Ga2GeBr6Cl2 in P-3, no. 147 by r²SCAN+rVV10 → E_form -0.90 eV atom⁻¹